DFT results

Formula, Space group, Case, Theory, Result
Sr2TeF2, No. 139, at T = 300 K, DFT (r2SCAN), 100 × F_cubic/F_harmonic at classical thermal displacements 19; percentage contribution of four-phonon processes to the scattering of heat-carrying phonons 11; tunnelling contribution as a percentage of thermal conductivity 3
AgMg2AlS4, No. 121, -, DFT (r2SCAN), average phonon frequency of the Ag atoms 68 1/cm; average phonon frequency of the Mg atoms 256 1/cm; average phonon frequency of the Al atoms 334 1/cm; average phonon frequency of the S atoms 251 1/cm
Zr2RuPdSb2, I-42d, -, DFT (r2SCAN), largest thickness-shear coupling k² 1.2 %; maximum effective transverse piezoelectric stress constant of a clamped thin film 0.51 C/m2; max. energy harvesting FoM 1.2 GPa
rock-salt calcium oxide, No. 225, -, DFT (r2SCAN), per-axis u_rms of O at T = 0 K 5.8 pm; per-axis u_rms of O at T = 300 K 7.8 pm; per-axis u_rms of Ca at T = 0 K 4.4 pm; per-axis u_rms of Ca at T = 300 K 7.1 pm